{"compound": "clean Si(001)-2×1 at an in-plane strain of −3.0%", "system": "neutral Bi atom on Si's site, lateral cell area of 2.22 nm²", "method": "r2SCAN+rVV10", "mean bond distance from Bi in the top atomic layer to neighbouring host atoms [angstrom]": 2.70, "mean Bi–host bond distance with Bi in the 2nd atomic layer [angstrom]": 2.67, "d̄(Bi–host), third layer, inter-row site [angstrom]": 2.63, "average length of the Bi–host bonds in the third atomic layer, directly beneath a dimer row [angstrom]": 2.72, "average length of the Bi–host bonds in the fourth atomic layer, in the trough between dimer rows [angstrom]": 2.63, "average length of the Bi–host bonds in the fourth atomic layer, directly beneath a dimer row [angstrom]": 2.60}